non-crystalline Al$_{2}$O$_{3}$ carrying 7.2 fluorine atoms per nm² of surface, surface Al atom (bonded to 2 F and 2 O, and to F of the adsorbate; 1.0 Å below the adsorbate-free surface's top heavy atom) beside reacted F2 (split into 2 × F (on Al)), adsorbate coverage of 0.90 per nm² by r2SCAN ΔSCF on r2SCAN+rVV10 geometries (remark: its lab check passed, but had no case like this; one small patch, and a learned potential made the glass; the surface is metastable, as it has a lower form; other products may be lower) → Al 2p3/2 binding energy shift relative to the substrate peak 0.36 eV, Al 2p3/2 core-level shift excluding final-state screening, relative to the same line of the substrate -0.22 eV, core-hole screening contribution to the Al 2p3/2 BE shift relative to the substrate signal 0.58 eV
amorphous In-Ga oxide (In:Ga = 1:1), Ga atom (bonded to 6 O; 3.62 Å from the defect) at interstitial H (charge -1; as H on metal; nearest metals In at 1.8 Å, In at 2.1 Å, Ga at 2.7 Å, In at 3.2 Å and Ga at 3.4 Å) by r2SCAN (remark: such values missed their lab check; a learned potential made the glass; usually not the lowest form at this charge; includes a lasting rearrangement of the glass) → ⁷¹Ga quadrupolar coupling constant C_Q -13.2 MHz, asymmetry parameter of the nuclear quadrupole interaction 0.65
zincblende GaAs (F$\bar{4}$3m, no. 216), Ta$_{\mathrm{i}}$, total spin moment of 2 μB in the +1 charge state and 1 μB in the 0 charge state by DD-r2SCAN → (+/0) thermodynamic transition level above the valence band edge 1.27 eV, donor ionization energy (+/0) 0.08 eV
one O$_{2}$ molecule on free-standing 1L 1H-MoS$_{2}$ with a closest-spaced pair of S vacancies, one in the upper and one in the lower face by HSE06-D3(BJ) on r2SCAN+rVV10 geometries (remark: r2SCAN+rVV10 missed its lab check on the few such cases measured; one such state, which may not be the lowest) → dissociative adsorption energy E$_{ads}$,diss, referenced to the gas-phase molecule -8.44 eV
bare Ir(111), band of the rock of CH3 bonded to N (the 3rd highest in wavenumber of 3 such; one mode per cell) at the reacting site before the step NMe2* + H* → HNMe2 (earlier: HNMe2 dissociates at a bond to H), 1.0 nm² cell by r2SCAN+rVV10 (remark: not checked against measurements) → absolute IR intensity A per cell (E-field perpendicular to the surface) 0.0 km/mol
Ta$_{2}$C (P$\bar{3}$m1, no. 164), Re solute, element-rich limits at μ$_{i}$ = μ$_{i}$(pure element) or where a vacancy formation energy reaches zero, other compounds neglected by RPBE on r2SCAN geometries (remark: the same calculation in r2SCAN missed its lab check; this route is in doubt) → equilibrium activation energy for diffusion by the Ta vacancy mechanism, relative to its most stable site (Ta-rich limit) 8.70 eV, equilibrium activation energy for diffusion by the Ta vacancy mechanism, relative to its most stable site (C-rich limit) 7.71 eV
OH-terminated anatase TiO$_{2}$(001) (4.7 terminal OH nm⁻²), surface Ti atom (bonded to 5 O, and to Br of the adsorbate; 1.6 Å below the adsorbate-free surface's top heavy atom; one of 4 alike) beside intact adsorbed HfBr4, adsorbate coverage of 0.78 per nm² by PBEsol ΔSCF on r2SCAN+rVV10 geometries (remark: its lab check passed, but had no case like this; the real surface's full reconstruction is left out; less sure, as electrons probably drifted into a level that the hole pulls down; less sure for a transition metal in a compound) → Ti 2p3/2 binding energy shift relative to the substrate peak -0.47 eV
atomic N/IrO$_{2}$(110), clean surface, coverage 0.83 per nm², reacted: NO (with O from the surface, on Ir) by vdW-DF2 (remark: the same calculation in r2SCAN+rVV10 missed its lab check; the thin slab distorts; other products may be lower) → reactive adsorption energy from the gas (negative if exothermic) -4.37 eV
the reaction CH2CH* → CH2* + CH* on Al-terminated Ni2Al3(10-11) by harmonic transition-state theory on RPBE//rev-vdW-DF2 → log10(k$_{1}$/s⁻¹), forward step, T = 200 °C 3.0, log10(k$_{1}$/s⁻¹), forward step, T = 300 °C 5.0, log10(k$_{1}$/s⁻¹), forward step, T = 400 °C 6.3, common logarithm of the rate constant of the back reaction in s⁻¹ per site, at 300 °C and unit coverages -7.0
low-cristobalite SiO$_{2}$(101) (single-silanol coverage: 4.9 nm⁻²), band of the skeletal bend at CH bonded to two C and Ir (mixed with the skeletal bend at Ir bonded to four C and two O; the higher in wavenumber of 2 such; one mode per cell) at the reacting site after the step O-H* + Ir(EtCp)(cod) → O-Ir(cod)* + EtCpH (cod = 1,5-cyclooctadiene), in-plane cell area of 1.6 nm² by r2SCAN+rVV10 (remark: not checked against measurements; the product may have lower forms) → absolute IR intensity A per cell (E-field perpendicular to the surface) 0.3 km/mol
gas-phase insertion SiH(N(CH3)2)3 + SiF2 → CH3N(CH3)Si(N(CH3)2)(SiHF2)N(CH3)CH3 by PBE0-D3(BJ)//ωB97X-D3(BJ) → enthalpy change of the reaction at 298 K -136.7 kJ/mol
amorphous phase of In-Ga-Zn-O with 1:3:2 cation stoichiometry, O atom (of a hydroxyl; neighbours Zn at 2.03 Å (which has 4 O), In at 2.22 Å (5 O), Ga at 2.27 Å (5 O); H at 0.975 Å; 0.98 Å from the defect) at interstitial H (charge +1; as a hydroxyl; nearest metals Zn at 2.2 Å, Zn at 2.4 Å, In at 2.6 Å, Zn at 2.6 Å and Ga at 2.9 Å) by LAK on r2SCAN geometries (remark: such values missed their lab check; a learned potential made the glass) → ¹⁷O quadrupole coupling constant (C_Q) -6.08 MHz, asymmetry parameter of the nuclear quadrupole interaction 0.28
hydroxylated m-HfO$_{2}$($\bar{1}$11) (2.3 terminal OH and 2.3 μ-OH per nm²), band of the bend of OH bonded to two Hf (the 4th highest in wavenumber of 4 such; one mode per cell) at the reacting site after the step O-H* + SiCl4 → O-SiCl3* + HCl, in-plane cell area of 1.3 nm² by r2SCAN+rVV10 (remark: such values missed their lab check in r2SCAN+rVV10; the product may have lower forms) → harmonic vibrational frequency 737 cm-1, vibrational wavenumber in the harmonic approximation with hydrogen exchanged for deuterium 539 cm-1
Si–Ge bond scission in aqueous Si(GeH$_{3}$)$_{2}$(OH)-GeH$_{3}$, a molecular model of SiGe, by H2O with the aid of NH$_{3}$, 3 extra explicit H2O, [etchant] = 1 M, direct route, no adduct by LC-ωPBE-D3(BJ)/SMD//B3LYP-D4 (remark: this method missed its lab check; the change with temperature is unreliable; ωB97M-V's barriers for Ge and SiGe are far above those from measured etch rates) → base-10 logarithm of the per-bond Eyring rate in s⁻¹ at 80 °C and an etchant concentration of 1 mol L⁻¹ 2.4
loss of neutral CO from rearranged Co(SiH$_{3}$)(CO)⁺ in the gas phase, giving Co(SiH$_{3}$)⁺ by ωB97M-V//ωB97X-D3(BJ) (remark: not checked against measurements; spin-contaminated) → energy change on dissociation at 0 K 1.32 eV
amorphous Ga-Zn mixed oxide with a molar Ga-to-Zn ratio of 1:1, Ga atom (bonded to 4 O; 1.98 Å from the defect) at an O vacancy (charge +2; the missing O was bonded to 2 Ga and 1 Zn; nearest metals Ga at 1.7 Å, Ga at 2.0 Å, Zn at 2.3 Å, Ga at 2.6 Å and Ga at 2.7 Å) by r2SCAN (remark: not checked against measurements; a learned potential made the glass; without the cell's charged background, about 0.2 eV higher per unit of positive charge; with the core hole its sign may differ) → Ga 1s BE shift (initial state only) vs. mean Ga BE of the defect-free film 0.74 eV, Ga 1s BE shift (initial state only, same atom, defective minus pristine) 0.52 eV